Relaxed structures from a DFT study of these cases:
- the reaction MgCl2(N2H4)* + N2H4(g) → MgCl2(N2H4)2* at a top Mg atom (originally bonded to 5 O) on bare MgO(100)
- the reaction MgCl2(N2H4)2* + 2 H* (on O) → Mg vacancy holding 2 H + MgCl2(N2H4)2(g) at a top Mg atom (originally bonded to 5 O) on bare MgO(100)
- the reaction Mg* + 2 HCl(g) + 2 N2H4(g) → Mg vacancy holding 2 H + MgCl2(N2H4)2(g) at a top Mg atom (originally bonded to 5 O) on bare MgO(100)
- the etch reaction MgO(s) + 2 HCl(g) + 2 N2H4(g) → MgCl2(N2H4)2(g) + H2O(g) of bulk MgO (Fm-3m)
- a top Mg atom (originally bonded to 5 O) carrying 2 Cl and 1 N2H4 (the surface has 2 H on its O atoms) on bare MgO(100)
- a top Mg atom (originally bonded to 5 O) carrying 2 Cl and 2 N2H4 (the surface has 2 H on its O atoms) on bare MgO(100)

They can include metastable forms and reference structures, such as a clean host or a free molecule. Learned potentials proposed many of the starting structures, and made any amorphous part.

A slab (Cl2H10Mg48N4O48), relaxed in r2SCAN+rVV10 with the first 32 atoms held:
112
Lattice="11.8655 0 0 0 11.8655 0 0 0 25" pbc="T T F"
O 1.464 1.476 6
O 4.431 1.476 6
O 7.397 1.476 6
O 10.364 1.476 6
Mg 2.948 2.96 6.04
Mg 5.915 2.96 6.04
Mg 8.881 2.96 6.04
Mg 11.847 2.96 6.04
O 1.464 4.442 6
O 4.431 4.442 6
O 7.397 4.442 6
O 10.364 4.442 6
Mg 2.948 5.926 6.04
Mg 5.915 5.926 6.04
Mg 8.881 5.926 6.04
Mg 11.847 5.926 6.04
O 1.464 7.408 6
O 4.431 7.408 6
O 7.397 7.408 6
O 10.364 7.408 6
Mg 2.948 8.892 6.04
Mg 5.915 8.892 6.04
Mg 8.881 8.892 6.04
Mg 11.847 8.892 6.04
O 1.464 10.375 6
O 4.431 10.375 6
O 7.397 10.375 6
O 10.364 10.375 6
Mg 2.948 11.859 6.04
Mg 5.915 11.859 6.04
Mg 8.881 11.859 6.04
Mg 11.847 11.859 6.04
Mg 1.493 1.472 8.146
Mg 7.388 1.49 8.059
Mg 10.367 1.464 8.122
O 5.934 2.948 8.06
O 8.882 2.971 8.137
O 11.842 2.958 8.117
Mg 1.476 4.445 8.122
Mg 7.352 4.401 8.108
Mg 10.368 4.451 8.108
O 2.936 5.938 8.11
O 5.919 5.914 8.144
O 8.864 5.914 8.142
O 11.832 5.939 8.108
Mg 1.458 7.419 8.106
Mg 4.412 7.406 8.101
Mg 7.391 7.396 8.114
Mg 10.368 7.418 8.105
O 2.936 8.896 8.108
O 5.917 8.882 8.1
O 8.881 8.888 8.118
O 11.841 8.899 8.118
Mg 1.473 10.39 8.129
Mg 4.407 10.378 8.106
Mg 7.405 10.371 8.106
Mg 10.365 10.382 8.124
O 5.919 11.854 8.122
O 8.873 11.862 8.149
O 11.842 11.857 8.124
O 2.963 0.004 8.151
Mg 4.465 1.516 8.19
O 2.965 2.957 8.179
Mg 4.462 4.396 8.21
O 7.399 1.521 10.145
H 6.647 2.137 10.115
Mg 5.873 11.746 10.132
O 1.444 1.47 10.236
Mg 0.008 2.967 10.181
Mg 8.987 2.968 10.185
O 1.408 4.483 10.212
O 10.365 4.458 10.237
Mg 11.847 5.938 10.179
Mg 2.9 5.971 10.177
Mg 5.821 5.966 10.19
Mg 8.936 5.999 10.205
O 1.448 7.428 10.235
O 4.411 7.449 10.215
O 7.389 7.407 10.244
O 10.367 7.426 10.238
Mg 2.942 8.904 10.195
Mg 5.891 8.861 10.153
Mg 8.878 8.888 10.179
Mg 11.853 8.902 10.2
O 4.437 10.332 10.203
O 7.381 10.344 10.221
O 1.457 10.371 10.245
Mg 11.862 11.861 10.201
O 10.352 1.477 10.256
Mg 2.94 3.003 10.302
O 7.494 4.539 10.313
O 4.335 4.594 10.329
O 10.366 10.363 10.254
Mg 2.937 11.833 10.343
Mg 8.917 11.806 10.318
O 4.479 1.374 10.415
H 7.117 4.118 11.107
H 4.399 4.105 12.118
H 6.69 10.829 12.132
Mg 5.168 1.686 12.248
N 8.204 0.172 12.491
N 2.724 3.136 12.51
N 6.783 11.749 12.57
H 8.28 1.162 12.735
N 4.087 3.428 12.845
H 2.088 3.885 12.768
H 2.464 2.267 12.973
Cl 7.086 3.053 13.014
H 8.697 11.507 13.205
Cl 3.663 0.147 13.295
H 6.476 11.655 13.538
H 4.205 3.804 13.781

A slab (Cl2H10Mg48N4O48), relaxed in r2SCAN+rVV10 with the first 32 atoms held:
112
Lattice="11.8655 0 0 0 11.8655 0 0 0 25" pbc="T T F"
O 1.464 1.476 6
O 4.431 1.476 6
O 7.397 1.476 6
O 10.364 1.476 6
Mg 2.948 2.96 6.04
Mg 5.915 2.96 6.04
Mg 8.881 2.96 6.04
Mg 11.847 2.96 6.04
O 1.464 4.442 6
O 4.431 4.442 6
O 7.397 4.442 6
O 10.364 4.442 6
Mg 2.948 5.926 6.04
Mg 5.915 5.926 6.04
Mg 8.881 5.926 6.04
Mg 11.847 5.926 6.04
O 1.464 7.408 6
O 4.431 7.408 6
O 7.397 7.408 6
O 10.364 7.408 6
Mg 2.948 8.892 6.04
Mg 5.915 8.892 6.04
Mg 8.881 8.892 6.04
Mg 11.847 8.892 6.04
O 1.464 10.375 6
O 4.431 10.375 6
O 7.397 10.375 6
O 10.364 10.375 6
Mg 2.948 11.859 6.04
Mg 5.915 11.859 6.04
Mg 8.881 11.859 6.04
Mg 11.847 11.859 6.04
Mg 1.479 1.468 8.122
Mg 10.355 1.459 8.127
O 5.915 2.989 8.061
O 11.848 2.959 8.125
Mg 1.484 4.421 8.13
Mg 4.452 4.407 8.076
Mg 7.363 4.405 8.103
Mg 10.369 4.443 8.118
O 2.964 5.911 8.132
O 5.925 5.927 8.128
O 8.879 5.922 8.132
O 11.857 5.922 8.122
Mg 1.462 7.409 8.103
Mg 4.426 7.417 8.1
Mg 7.41 7.427 8.098
Mg 10.376 7.418 8.102
O 2.938 8.869 8.106
O 5.913 8.88 8.109
O 8.889 8.891 8.109
O 11.849 8.885 8.108
Mg 1.461 10.37 8.102
Mg 4.428 10.384 8.109
Mg 7.395 10.407 8.135
Mg 10.356 10.386 8.121
O 2.925 11.837 8.1
O 11.84 11.854 8.117
O 5.921 0 8.151
O 8.876 0.01 8.159
Mg 4.466 1.51 8.194
Mg 7.343 1.511 8.216
O 2.952 2.969 8.159
O 8.869 2.968 8.166
Mg 5.939 6.062 10.142
O 4.332 1.359 10.219
Mg 0.003 2.95 10.195
Mg 8.966 2.925 10.202
H 5.078 3.711 10.233
O 10.385 4.452 10.237
Mg 11.864 5.92 10.196
Mg 2.897 5.959 10.174
Mg 8.972 6.012 10.191
O 1.463 7.404 10.234
O 4.418 7.376 10.241
O 7.415 7.441 10.228
O 10.39 7.423 10.233
Mg 2.944 8.886 10.183
Mg 5.911 8.928 10.187
Mg 8.879 8.913 10.17
Mg 11.853 8.893 10.183
O 4.4 10.306 10.182
O 7.385 10.35 10.22
O 10.387 10.347 10.23
O 1.455 10.352 10.231
Mg 2.931 11.8 10.17
Mg 11.848 11.845 10.186
O 1.426 1.444 10.253
O 10.399 1.481 10.271
Mg 2.927 2.83 10.337
O 1.501 4.442 10.268
O 4.509 4.502 10.273
O 7.475 4.618 10.279
Mg 5.824 11.833 10.269
Mg 8.899 11.816 10.332
O 7.482 1.472 10.445
H 7.372 4.364 11.217
Mg 6.76 1.903 12.217
H 4.975 4.039 12.358
H 3.652 1.63 12.554
N 3.57 2.646 12.561
N 8.815 11.573 12.57
H 7.941 11.054 12.66
N 4.916 3.122 12.795
H 9.369 1.587 12.918
H 9.56 11.052 13.024
Cl 5.608 11.811 12.972
N 8.596 0.984 13.185
Cl 7.828 3.913 13.154
H 2.97 2.917 13.335
H 5.087 3.253 13.789
H 8.583 0.927 14.201

A slab (Cl2H10Mg48N4O48), relaxed in r2SCAN+rVV10 with the first 32 atoms held:
112
Lattice="11.8655 0 0 0 11.8655 0 0 0 25" pbc="T T F"
O 1.464 1.476 6
O 4.431 1.476 6
O 7.397 1.476 6
O 10.364 1.476 6
Mg 2.948 2.96 6.04
Mg 5.915 2.96 6.04
Mg 8.881 2.96 6.04
Mg 11.847 2.96 6.04
O 1.464 4.442 6
O 4.431 4.442 6
O 7.397 4.442 6
O 10.364 4.442 6
Mg 2.948 5.926 6.04
Mg 5.915 5.926 6.04
Mg 8.881 5.926 6.04
Mg 11.847 5.926 6.04
O 1.464 7.408 6
O 4.431 7.408 6
O 7.397 7.408 6
O 10.364 7.408 6
Mg 2.948 8.892 6.04
Mg 5.915 8.892 6.04
Mg 8.881 8.892 6.04
Mg 11.847 8.892 6.04
O 1.464 10.375 6
O 4.431 10.375 6
O 7.397 10.375 6
O 10.364 10.375 6
Mg 2.948 11.859 6.04
Mg 5.915 11.859 6.04
Mg 8.881 11.859 6.04
Mg 11.847 11.859 6.04
O 5.934 0.008 8.121
Mg 4.374 1.414 8.147
Mg 1.478 1.482 8.134
Mg 10.38 1.462 8.134
O 2.971 2.967 8.12
O 11.849 2.958 8.117
Mg 1.477 4.432 8.136
Mg 10.385 4.445 8.125
Mg 7.435 4.479 8.114
O 2.935 5.944 8.104
O 5.924 5.914 8.106
O 8.884 5.929 8.122
O 11.847 5.929 8.113
Mg 1.461 7.412 8.107
Mg 4.416 7.431 8.102
Mg 7.399 7.427 8.112
Mg 10.377 7.419 8.105
O 2.935 8.886 8.097
O 5.915 8.885 8.098
O 8.887 8.889 8.108
O 11.847 8.89 8.108
Mg 1.461 10.372 8.105
Mg 4.426 10.367 8.11
Mg 7.397 10.383 8.132
Mg 10.365 10.38 8.124
O 2.923 11.834 8.085
O 8.892 11.862 8.149
O 11.846 11.857 8.114
Mg 7.44 1.424 8.215
O 5.938 2.969 8.2
O 8.86 2.962 8.155
Mg 4.374 4.486 8.169
H 5.795 2.891 9.169
O 4.383 1.368 10.138
Mg 5.846 6.009 10.147
O 1.464 1.46 10.237
Mg 8.998 2.934 10.229
Mg 0.045 2.959 10.202
O 1.461 4.455 10.242
O 10.38 4.457 10.217
O 4.395 4.586 10.229
O 7.463 4.604 10.199
Mg 0.001 5.923 10.194
Mg 2.916 5.952 10.199
Mg 8.96 6.011 10.207
O 1.459 7.417 10.233
O 4.419 7.448 10.211
O 7.398 7.42 10.224
O 10.381 7.425 10.233
Mg 2.945 8.9 10.181
Mg 5.901 8.914 10.189
Mg 8.876 8.902 10.17
Mg 11.857 8.894 10.187
O 4.403 10.33 10.168
O 7.387 10.347 10.21
O 10.39 10.347 10.229
O 1.46 10.366 10.229
Mg 2.941 11.834 10.188
Mg 0.004 11.855 10.189
O 10.415 1.479 10.263
Mg 3.06 2.922 10.334
Mg 5.828 11.823 10.256
Mg 8.922 11.806 10.34
O 7.491 1.469 10.395
H 7.325 4.311 11.116
H 5.024 3.901 11.649
Mg 6.781 1.911 12.186
N 3.703 2.744 12.525
N 5.071 3.248 12.476
H 7.902 11.013 12.599
N 8.782 11.528 12.56
H 3.776 1.757 12.762
Cl 5.577 11.836 12.926
H 9.342 1.522 13.017
Cl 8.093 3.862 12.976
H 9.505 10.984 13.023
N 8.549 0.918 13.211
H 3.199 3.211 13.272
H 5.266 3.794 13.311
H 8.47 0.819 14.221

A slab (Cl2H10Mg48N4O48), relaxed in r2SCAN+rVV10 with the first 32 atoms held:
112
Lattice="11.8655 0 0 0 11.8655 0 0 0 25" pbc="T T F"
O 1.464 1.476 6
O 4.431 1.476 6
O 7.397 1.476 6
O 10.364 1.476 6
Mg 2.948 2.96 6.04
Mg 5.915 2.96 6.04
Mg 8.881 2.96 6.04
Mg 11.847 2.96 6.04
O 1.464 4.442 6
O 4.431 4.442 6
O 7.397 4.442 6
O 10.364 4.442 6
Mg 2.948 5.926 6.04
Mg 5.915 5.926 6.04
Mg 8.881 5.926 6.04
Mg 11.847 5.926 6.04
O 1.464 7.408 6
O 4.431 7.408 6
O 7.397 7.408 6
O 10.364 7.408 6
Mg 2.948 8.892 6.04
Mg 5.915 8.892 6.04
Mg 8.881 8.892 6.04
Mg 11.847 8.892 6.04
O 1.464 10.375 6
O 4.431 10.375 6
O 7.397 10.375 6
O 10.364 10.375 6
Mg 2.948 11.859 6.04
Mg 5.915 11.859 6.04
Mg 8.881 11.859 6.04
Mg 11.847 11.859 6.04
O 5.924 0.006 8.15
O 8.87 0.006 8.139
Mg 1.48 1.471 8.121
Mg 7.352 1.517 8.109
Mg 10.379 1.464 8.105
O 8.878 2.948 8.136
O 5.931 2.967 8.063
O 11.838 2.956 8.113
Mg 1.482 4.441 8.121
Mg 7.36 4.417 8.088
Mg 10.371 4.446 8.098
O 2.95 5.925 8.127
O 8.871 5.911 8.131
O 11.831 5.931 8.1
Mg 1.469 7.417 8.113
Mg 4.416 7.412 8.118
Mg 7.392 7.403 8.111
Mg 10.367 7.414 8.102
O 2.936 8.891 8.122
O 5.925 8.902 8.104
O 8.884 8.896 8.114
O 11.839 8.894 8.11
Mg 1.476 10.364 8.123
Mg 4.406 10.367 8.12
Mg 7.395 10.382 8.112
Mg 10.373 10.369 8.103
O 11.84 11.847 8.115
O 2.947 11.851 8.125
Mg 4.465 1.522 8.204
O 2.966 2.961 8.168
Mg 4.467 4.409 8.198
O 5.921 5.912 8.162
O 1.433 1.457 10.209
O 10.381 1.465 10.242
Mg 9.013 2.949 10.152
Mg 0.024 2.959 10.202
O 7.471 4.422 10.245
O 1.425 4.46 10.183
O 10.346 4.455 10.235
Mg 11.835 5.914 10.152
Mg 2.894 5.974 10.21
Mg 8.922 5.988 10.192
O 1.407 7.409 10.219
O 4.448 7.448 10.169
O 7.421 7.412 10.211
O 10.363 7.415 10.232
Mg 5.914 8.904 10.161
Mg 8.878 8.886 10.187
Mg 11.845 8.893 10.181
O 4.431 10.341 10.246
O 7.4 10.374 10.244
O 10.372 10.357 10.238
Mg 2.914 11.826 10.213
Mg 5.835 11.813 10.183
Mg 8.949 11.78 10.19
Mg 0 11.856 10.193
O 4.353 1.353 10.347
O 7.523 1.378 10.335
Mg 2.92 2.908 10.273
Mg 5.879 6.052 10.267
Mg 2.95 8.878 10.329
O 1.449 10.365 10.255
H 6.704 3.861 10.43
O 4.35 4.568 10.414
H 7.217 1.8 11.17
H 5.041 1.99 11.828
H 1.76 6.74 12.211
Mg 4.397 4.409 12.333
N 2.712 6.677 12.571
N 3.203 8.038 12.58
H 4.217 7.954 12.594
N 5.366 2.53 12.681
N 6.803 2.478 12.792
Cl 6.031 5.916 13.017
Cl 2.456 3.387 13.11
H 7.114 3.386 13.129
H 2.914 8.508 13.434
H 7.08 1.784 13.479
H 4.911 2.138 13.5
H 2.672 6.287 13.51

A slab (Cl2H10Mg48N4O48), relaxed in r2SCAN+rVV10 with the first 32 atoms held:
112
Lattice="11.8655 0 0 0 11.8655 0 0 0 25" pbc="T T F"
O 1.464 1.476 6
O 4.431 1.476 6
O 7.397 1.476 6
O 10.364 1.476 6
Mg 2.948 2.96 6.04
Mg 5.915 2.96 6.04
Mg 8.881 2.96 6.04
Mg 11.847 2.96 6.04
O 1.464 4.442 6
O 4.431 4.442 6
O 7.397 4.442 6
O 10.364 4.442 6
Mg 2.948 5.926 6.04
Mg 5.915 5.926 6.04
Mg 8.881 5.926 6.04
Mg 11.847 5.926 6.04
O 1.464 7.408 6
O 4.431 7.408 6
O 7.397 7.408 6
O 10.364 7.408 6
Mg 2.948 8.892 6.04
Mg 5.915 8.892 6.04
Mg 8.881 8.892 6.04
Mg 11.847 8.892 6.04
O 1.464 10.375 6
O 4.431 10.375 6
O 7.397 10.375 6
O 10.364 10.375 6
Mg 2.948 11.859 6.04
Mg 5.915 11.859 6.04
Mg 8.881 11.859 6.04
Mg 11.847 11.859 6.04
O 2.952 0 8.123
Mg 1.484 1.489 8.131
Mg 4.463 1.507 8.082
Mg 10.355 1.468 8.135
O 5.92 2.953 8.06
O 11.851 2.956 8.128
Mg 1.478 4.442 8.123
Mg 7.366 4.411 8.072
Mg 10.36 4.439 8.123
O 2.938 5.935 8.119
O 5.906 5.936 8.112
O 8.873 5.918 8.128
O 11.846 5.927 8.116
Mg 1.461 7.408 8.105
Mg 4.417 7.412 8.095
Mg 7.396 7.401 8.107
Mg 10.367 7.405 8.106
O 2.937 8.895 8.106
O 5.915 8.888 8.11
O 8.884 8.884 8.113
O 11.847 8.889 8.111
Mg 1.461 10.373 8.103
Mg 4.435 10.38 8.113
Mg 7.405 10.384 8.125
Mg 10.362 10.378 8.124
O 11.852 11.86 8.124
O 8.877 0.001 8.17
Mg 7.364 1.507 8.199
O 8.876 2.947 8.172
O 2.953 2.964 8.158
Mg 4.461 4.402 8.181
O 5.931 11.86 8.16
O 7.391 4.519 10.14
O 4.419 1.408 10.159
Mg 0.002 2.964 10.198
O 10.365 4.459 10.217
Mg 11.846 5.926 10.193
Mg 2.918 5.966 10.187
Mg 5.847 5.998 10.152
Mg 8.922 5.961 10.213
O 1.455 7.419 10.237
O 7.396 7.381 10.238
O 10.367 7.409 10.237
O 4.417 7.452 10.223
Mg 2.944 8.895 10.181
Mg 5.903 8.88 10.183
Mg 8.881 8.871 10.168
Mg 11.851 8.885 10.183
O 7.397 10.309 10.23
O 10.394 10.339 10.233
O 1.459 10.367 10.235
O 4.403 10.364 10.195
Mg 2.909 11.804 10.182
Mg 11.862 11.854 10.19
O 1.495 1.464 10.264
O 10.41 1.475 10.28
H 5.098 2.069 10.348
Mg 2.929 3.023 10.333
Mg 8.978 2.954 10.283
O 1.439 4.458 10.259
O 4.377 4.572 10.285
Mg 5.928 11.733 10.276
Mg 8.931 11.808 10.326
H 6.772 3.814 10.364
O 7.444 1.445 10.481
H 5.066 3.92 11.659
Mg 6.958 1.873 12.344
N 5.156 3.239 12.468
N 3.781 2.75 12.55
H 7.949 10.922 12.573
N 8.828 11.439 12.551
H 3.843 1.779 12.853
Cl 8.358 3.744 12.929
H 9.568 10.852 12.926
Cl 5.582 11.856 12.936
H 9.424 1.384 13.151
N 8.635 0.766 13.32
H 3.283 3.267 13.268
H 5.383 3.774 13.304
H 8.585 0.579 14.319
